Simulation summary

We ran PBEsol on HSE06 geometries on the complex formed by a B dopant on a Ga site and a Fe dopant on a Ga site in gallium nitride (GaN) (charge -1, spin 2, about C1 symmetry, nucleus: Ga with 4 N at 1.91 to 2.00 Å, 3.09 Å from the atom with the most spin) and found that its quadrupole coupling eQVzz/h of ⁶⁹Ga is -15.3 MHz and its net spin on the atom (in its Voronoi cell) is 0.007 electrons. When Si on Ga's site next to Ti on Ga's site in beta-Ga2O3 (C2/m) (charge +1, spin 1/2, on the Ga site with 4 O at a mean 1.84 Å and the Ga site with 6 O at a mean 2.00 Å, about Cs symmetry, nucleus: Ga with 6 O at 1.93 to 2.08 Å, 3.07 Å from the atom with the most spin, mean of 2 alike) is calculated with DD-PBE0 on HSE06 geometries, the quadrupole coupling eQVzz/h of ⁶⁹Ga is -7.73 MHz and the net spin on the atom (in its Voronoi cell) is 0.006 electrons.